Compound & Symmetry & Functional & Theoretical E_gap [eV] \\
\hline
MgInGaO₄ & R3m & DD-r2SCANH with spin-orbit coupling & 5.03 \\
K2Si4O9 & P63/m & HSE06 & 6.72 \\
Zn2AuBO4 & I-42m & HSE06 & 0.74 \\
CoZnGa & P4/nmm & r2SCAN & 0.00 \\
octalithium silicate (Li₈SiO₆) & P6₃cm & HSE06 & 6.49 \\
Cu2CdSnSe2S2 & C2 & HSE06 & 0.95 \\
Ba3Pd6In5 & Immm & r2SCAN & 0.00 \\
sodium tellurate(VI) (Na₂TeO₄) & P2₁/c & HSE06 & 3.92 \\
indium pyrosilicate (In₂Si₂O₇) & P2₁/c & HSE06 & 4.66 \\
Cs₂Sr(CO₃)₂ & R3̄m & HSE06 & 5.79 \\
TlWSbO₆ & Ima2 & HSE06 & 4.21 \\
TiSn₂O₆ & P4̄2₁m & r2SCAN & 2.53 \\